{"compound": "adsorbate-free W(110) against non-crystalline Si3N4 with 4.3 NH2 and 4.3 NH per square nanometre", "system": "initial uptake of tricarbonyl(cycloheptatriene)molybdenum after the inhibitor acetylacetone (enol) (100 Pa; a layer with a one-molecule gap in each cell wherever it stays), precursor pressure of 10 Pa", "method": "transition-state theory on r2SCAN+rVV10 (no better than guessing on published processes)", "remark": "this method missed its lab check on sticking probabilities; first steps on ideal surfaces, not a film's selectivity; one patch of a glass that a learned potential made; the slab has a lower form; this approach missed its lab check on selectivity; uptake on W(110) may be too high", "log10 of the uptake rate on W(110) over that on Si3N4 (150 °C)": 13.5, "log10 of the uptake rate on W(110) over that on Si3N4 (250 °C)": 12.0, "log10 of the uptake rate on W(110) over that on Si3N4 (350 °C)": 11.0}